compound & case & method & remark & result \\
\hline
the gas-phase reaction AlCl2(OMe) → AlCl(OMe) + Cl & - & ωB97M-V//PBE0-D3(BJ) & not checked against measurements & bond dissociation enthalpy at 298 K 497.4 kJ/mol; Gibbs energy of reaction at 298 K and 1 bar 457 kJ/mol; Gibbs energy of reaction at 500 K and 1 bar 430 kJ/mol; Gibbs energy of reaction at 700 K and 1 bar 402 kJ/mol \\
gas-phase reaction GaCl(OH)2 → Ga(OH)2 + Cl & - & ωB97M-V//PBE0-D3(BJ) & not checked against measurements & bond dissociation enthalpy at 298 K 414.9 kJ/mol; Gibbs energy of reaction at 298 K and 1 bar 375 kJ/mol; Gibbs energy of reaction at 500 K and 1 bar 348 kJ/mol; Gibbs energy of reaction at 700 K and 1 bar 321 kJ/mol \\
the gas-phase reaction PbMe4 → PbMe3 + Me & - & ωB97M(2)//PBE0-D3(BJ) & - & bond dissociation enthalpy at 298 K 245.6 kJ/mol \\
gas-phase reaction Zn(acnac)2 → Zn(acnac) + acnac & acnac: 4-methylamino-3-penten-2-onato & ωB97M(2)//PBE0-D3(BJ) & not checked against measurements & bond dissociation enthalpy at 298 K 414.4 kJ/mol \\
the gas-phase reaction Cu(nacnac)(vtms) → Cu(nacnac) + SiMe3(vinyl) & nacnac: N,N'-dimethyl-2,4-pentanediiminato, vtms: vinyltrimethylsilane & ωB97M(2)//PBE0-D3(BJ) & this method missed its lab check & bond dissociation enthalpy at 298 K 156.0 kJ/mol \\
the gas-phase reaction Ga(OiPr) → Ga + OiPr & - & ωB97M(2)//PBE0-D3(BJ) & not checked against measurements & bond dissociation enthalpy at 298 K 409.0 kJ/mol \\
gas-phase reaction S(NMe2)2 → S(NMe2) + NMe2 & - & r2SCAN-D4//PBE0-D3(BJ) & not checked against measurements & bond dissociation enthalpy at 298 K 177.4 kJ/mol \\
the gas-phase reaction GeCl4(py) → GeCl4 + pyridine & py: pyridine & ωB97M-V//PBE0-D3(BJ) & not checked against measurements & bond dissociation enthalpy at 298 K 13.9 kJ/mol; Gibbs energy of reaction at 298 K and 1 bar -31 kJ/mol; Gibbs energy of reaction at 500 K and 1 bar -64 kJ/mol; Gibbs energy of reaction at 700 K and 1 bar -97 kJ/mol \\
gas-phase reaction Ti(OMe)4(CO) → Ti(OMe)4 + CO & - & CCSD(T)//PBE0-D3(BJ) & not checked against measurements; a ligand is only loosely held & bond dissociation enthalpy at 298 K 6.9 kJ/mol \\
gas-phase reaction InCl2(OCH2CF3) → InCl2 + OCH2CF3 & - & ωB97M(2)//PBE0-D3(BJ) & not checked against measurements & bond dissociation enthalpy at 298 K 312.6 kJ/mol \\
gas-phase reaction MoO2Cl2(PH3) → MoO2Cl2 + PH3 & - & ωB97M-V//PBE0-D3(BJ) & this method missed its lab check & bond dissociation enthalpy at 298 K 16.5 kJ/mol; Gibbs energy of reaction at 298 K and 1 bar -26 kJ/mol; Gibbs energy of reaction at 500 K and 1 bar -56 kJ/mol; Gibbs energy of reaction at 700 K and 1 bar -85 kJ/mol \\
gas-phase reaction ZnMeI → ZnI + Me & - & ωB97M(2)//PBE0-D3(BJ) & the same calculation in ωB97M-V missed its lab check & bond dissociation enthalpy at 298 K 307.8 kJ/mol \\
gas-phase reaction IrCp(CO)(PF3) → IrCp(PF3) + CO & - & CCSD(T)//PBE0-D3(BJ) & not checked against measurements & bond dissociation enthalpy at 298 K 293.5 kJ/mol \\
gas-phase reaction RhCp(CO)(CNMe) → RhCp(CO) + CNMe & CNMe: methyl isocyanide & ωB97M(2)//PBE0-D3(BJ) & not checked against measurements; a ground state's spin is unsure & bond dissociation enthalpy at 298 K 241.2 kJ/mol \\
gas-phase reaction WCl(OH)5 → WCl(OH)4 + OH & - & ωB97M(2)//PBE0-D3(BJ) & not checked against measurements & bond dissociation enthalpy at 298 K 313.7 kJ/mol \\
gas-phase reaction InH2(NMe2) → InH2 + NMe2 & - & CCSD(T)//PBE0-D3(BJ) & not checked against measurements & bond dissociation enthalpy at 298 K 274.9 kJ/mol \\
the gas-phase reaction SiBr(NMe2)3 → Si(NMe2)3 + Br & - & r2SCAN-D4//PBE0-D3(BJ) & - & bond dissociation enthalpy at 298 K 409.7 kJ/mol \\
the gas-phase reaction BHCl2 → BCl2 + H & - & r2SCAN-D4//PBE0-D3(BJ) & not checked against measurements & bond dissociation enthalpy at 298 K 414.4 kJ/mol \\
gas-phase reaction MoCpMe(CO)3 → MoCp(CO)3 + Me & - & ωB97M(2)//PBE0-D3(BJ) & - & bond dissociation enthalpy at 298 K 204.7 kJ/mol \\
gas-phase reaction AlMe3(NH3) → AlMe3 + NH3 & - & ωB97M-V//PBE0-D3(BJ) & this method missed its lab check & bond dissociation enthalpy at 298 K 95.9 kJ/mol; Gibbs energy of reaction at 298 K and 1 bar 52 kJ/mol; Gibbs energy of reaction at 500 K and 1 bar 23 kJ/mol; Gibbs energy of reaction at 700 K and 1 bar -4 kJ/mol \\
the gas-phase reaction CHCl3 → CHCl2 + Cl & - & ωB97M(2)//PBE0-D3(BJ) & - & bond dissociation enthalpy at 298 K 310.5 kJ/mol \\
gas-phase reaction As(iPr)3 → As(iPr)2 + iPr & - & CCSD(T)//PBE0-D3(BJ) & - & bond dissociation enthalpy at 298 K 247.7 kJ/mol \\
the gas-phase reaction InCl2(OAc) → InCl2 + OAc & - & PBE0-D3(BJ) & not checked against measurements & bond dissociation enthalpy at 298 K 369.6 kJ/mol; reaction entropy at 298 K and 1 bar 188 J/(mol K) \\
gas-phase reaction CrO2(OtBu)2 → CrO2(OtBu) + OtBu & - & CCSD(T)//PBE0-D3(BJ) & not checked against measurements & bond dissociation enthalpy at 298 K 327.3 kJ/mol \\